Computed values

crystal	system	theory	remark	result
gaseous V(OMe)⁺	quartet, cation of: methoxovanadium	ωB97X-D3(BJ)	-	R_V–O 1.698 Å
first intermediate in the aqueous cleavage of the V-O bond of VO(OH)2-OVO(OH)2 (a cluster model of V2O5) by HF with H3O⁺	3 further explicit waters, etchant at 1 mol/L, its parts already together, a path on which the metal first binds the new group; at this point: with the bond whole and a new group other than water on the metal	B3LYP-D4/C-PCM	-	V–O distance to the leaving group 1.803 Å; d(V–F) of the new bond 1.781 Å; entering group–reaction centre–leaving group bond angle 110 °
gaseous VO2Cl⁻	doublet, anion of: chlorodioxovanadium	ωB97X-D3(BJ)	-	centre-to-ligand V–O distance 1.624 Å; R_V–Cl 2.295 Å; θ_Cl-V-O 121 °; angle subtended at V by two O atoms 118 °
gaseous VOI3	-	PBE0-D3(BJ)	-	interatomic distance between the central vanadium atom and the oxygen atom of the ligand 1.539 Å; interatomic distance between the central vanadium atom and the iodine atom of the ligand 2.490 Å; IAO partial charge of the central V atom 0.97 e; QTAIM charge on the central V 1.73 e
gaseous VO2Br	name: bromodioxovanadium	ωB97X-D3(BJ)	-	centre-to-ligand V–O distance 1.562 Å; R_V–Br 2.325 Å; θ_Br-V-O 120 °; angle subtended at V by two O atoms 110 °
fourth transition state in the aqueous cleavage of the V-O bond of VO(OH)2-OVO(OH)2 (a cluster model of V2O5) by H2O2 (keeping its O-O bond)	3 further explicit waters, etchant at 1 mol/L, a path on which the metal first binds the new group; at this point: H transfer	B3LYP-D4/C-PCM	-	V–O distance to the leaving group 1.889 Å; imag. freq. (abs. value) 642 1/cm
second intermediate in the aqueous cleavage of the V-O bond of VO(OH)2-OVO(OH)2 (a cluster model of V2O5) by HF with H3O⁺	3 further explicit waters, etchant at 1 mol/L, its parts already together, a path on which the metal first binds the new group; at this point: with the bond whole and a new group other than water on the metal	B3LYP-D4/C-PCM	-	V–O distance to the leaving group 2.069 Å; d(V–F) of the new bond 1.819 Å; entering group–reaction centre–leaving group bond angle 156 °
gaseous V(O)Me⁻	quartet, anion of: methyloxovanadium	ωB97X-D3(BJ)	-	R_V–O 1.625 Å; R_V–C 2.169 Å; θ_C-V-O 129 °
gaseous V(OH)2⁺	triplet, cation of: dihydroxovanadium	ωB97X-D3(BJ)	-	centre-to-ligand V–O distance 1.713 Å; angle subtended at V by two O atoms 179 °
aqueous species VO(OH)2–OVO(OH)2	reactant, before attack at the bond written as a dash	B3LYP-D4/C-PCM	-	V–O distance to the leaving group 1.778 Å
gaseous VOCl⁺	doublet, cation of: chlorooxovanadium	ωB97X-D3(BJ)	-	R_V–O 1.513 Å; R_V–Cl 2.100 Å; θ_Cl-V-O 116 °
gaseous VOF2⁻	triplet, anion of: difluorooxovanadium	ωB97X-D3(BJ)	-	R_V–O 1.621 Å; centre-to-ligand V–F distance 1.870 Å; angle subtended at V by two F atoms 112 °; θ_F-V-O 124 °
third transition state for V–O bond cleavage in VO(OH)2-OVO(OH)2 (V2O5 cluster model) by H3PO4 in water	3 further explicit waters, etchant at 1 mol/L, a path on which the metal first binds the new group; at this point: V-O breaks	B3LYP-D4/C-PCM	-	V–O distance to the leaving group 2.620 Å; imag. freq. (abs. value) 38 1/cm
gaseous V(OH)2⁻	triplet, anion of: dihydroxovanadium	ωB97X-D3(BJ)	a ground state's spin is unsure	centre-to-ligand V–O distance 1.812 Å; angle subtended at V by two O atoms 179 °
gaseous VO2⁺	singlet, cation of: vanadium dioxide	ωB97X-D3(BJ)	-	centre-to-ligand V–O distance 1.531 Å; angle subtended at V by two O atoms 106 °
gaseous V(OiPr)⁺	quartet, cation of: isopropoxovanadium	ωB97X-D3(BJ)	-	R_V–O 1.692 Å
gaseous VOF3	name: trifluorooxovanadium	ωB97X-D3(BJ)	-	R_V–O 1.536 Å; centre-to-ligand V–F distance 1.717 Å; angle subtended at V by two F atoms 110 °; θ_F-V-O 109 °
gaseous V(OMe)⁻	quartet, anion of: methoxovanadium	ωB97X-D3(BJ)	-	R_V–O 1.867 Å
gaseous VOBr⁺	doublet, cation of: bromooxovanadium	ωB97X-D3(BJ)	-	R_V–O 1.515 Å; R_V–Br 2.233 Å; θ_Br-V-O 116 °